Simulation summary

GGA-PBEsol run on BaSr5O6 (C2/m), (010) surface, 16.5 Å film finished: surface energy per unit area = 1.29 J m-2
GGA-PBEsol run on cubic AuAgSb (F-43m) finished: elastic tensor component C44 = 8.18 GPa, ν_H = 0.469, longitudinal wave speed c_L in a polycrystal = 3.120 km/s, isotropic aggregate V_S = 0.755 km/s, θ_D^el = 91.46 K
GGA-PBEsol run on rhombohedral FeCo4 (R-3m) finished: average volume per atom = 10.7 Å³ per atom
r²SCAN run on tetragonal NbCoAl (I4mm), Mn dopant on a Nb site, 1 of 9 replaced (remark: doubtful: the cells may be in different spin or electronic states, so their differences needn't come from the stated change) finished: ΔE_sub = 0.06 eV